Within DFT-HSE06, the point defect Au<sub>C</sub> in diamond (carbon) (charge 0, spin 3/2, about Td symmetry, nucleus: C with 3 C at 1.49 Å and 1 Au at 1.91 Å, 1.91 Å from the atom with the most spin, mean of 4 alike) is found to have a principal ¹³C hyperfine coupling constant of smallest magnitude of 1.31 MHz, a ¹³C hyperfine principal value A<sub>2</sub> (intermediate in magnitude) of 1.31 MHz, a ¹³C hyperfine tensor eigenvalue with the largest absolute value of 46.2 MHz and a core-polarization correction to the ¹³C Fermi-contact hyperfine coupling of -19.0 MHz. Within DFT-HSE06, the Mg<sub>Si</sub>–Ti<sub>Si</sub> center in 4H-silicon carbide (4H polytype, charge 0, spin 1, on the quasi-cubic site of Si and the quasi-cubic site of Si, about C1 symmetry, nucleus: C with 3 Si at 1.84 to 1.87 Å and 1 Mg at 2.14 Å, 3.5 Å from the atom with the most spin) (remark: the ground state is unsure) is found to have a principal ¹³C hyperfine coupling constant of smallest magnitude of -2.45 MHz, a ¹³C hyperfine principal value A<sub>2</sub> (intermediate in magnitude) of -3.37 MHz, a ¹³C hyperfine tensor eigenvalue with the largest absolute value of 63.4 MHz and a core-polarization correction to the ¹³C Fermi-contact hyperfine coupling of -25.8 MHz.